Within DFT-PBEsol, MgBeSi2As2P2 in C2 is found to have a volume of 20 Å³/atom.
Within revPBE0, Cs2MgBr4 in I4/mmm, No. 139 is found to have a volume of 40 Å³/atom.
Within rev-vdW-DF2, Mo3WO12 in Cm, No. 8 is found to have a volume of 13 Å³/atom.
Nb2AlW12 in I4/m, No. 87 was studied in DFT-HSE06, where its volume equals 16 Å³/atom.
Within DFT-PBEsol, C16N8H48Br3Cl in P1, No. 1 is found to have a volume of 9 Å³/atom.
ScTaCo2Bi2 in Pmn21 was studied in SevenNet-0 (machine-learned potential), where its volume equals 20 Å³/atom.
PtNb2Te6 in C2/m, No. 12 was studied in r2SCAN+rVV10, where its volume equals 27 Å³/atom.
Sr3IrO6 in C2/m was studied in MACE-MPA-0 (machine-learned potential), where its volume equals 15 Å³/atom.
CoPTe in Pmn21, No. 31 was studied in DFT-PBEsol, where its volume equals 17 Å³/atom.
Within DFT-r2SCAN, Pt2GeBi in Pbcm, No. 57 is found to have a volume of 20 Å³/atom.
Within DFT-r2SCAN, ErTlSe2 in R-3m is found to have a volume of 29 Å³/atom.
Ti5CuNi2 in I4/mmm, No. 139 was studied in MACE-MPA-0 (machine-learned potential), where its volume equals 14 Å³/atom.